DFT results

Crystal; Symmetry; System; Theory; Remark; Highest optical phonon frequency at Γ [cm-1]
tetragonal Y2Pt2O5; P42/m, No. 84; -; DFT-r2SCAN; without LO-TO splitting; 645
cubic TlYbF3; Pm-3m, No. 221; -; DFT-PBEsol; without LO-TO splitting; 402
tetragonal BaCuAsF; P4/nmm, No. 129; -; PET-MAD-S 1.6 (machine-learned potential); without LO-TO splitting; 262
Ir2CoAl3; P4/mmm; -; DFT-PBEsol; without LO-TO splitting; 434
orthorhombic NbMnCoPt; Pmmm, No. 47; -; DFT (LDA); without LO-TO splitting; 270
rhombohedral butter of arsenic; R-3, No. 148; under 8 GPa; r2SCAN+D3(BJ); without LO-TO splitting; 383
trigonal Sr2In6Ge; P-3m1, No. 164; -; MACE-MPA-0 (machine-learned potential); without LO-TO splitting; 128
rhombohedral calcium hexafluoroplumbate(IV); R-3, No. 148; -; PET-MAD-S 1.6+D3(BJ) (machine-learned potential); without LO-TO splitting; 535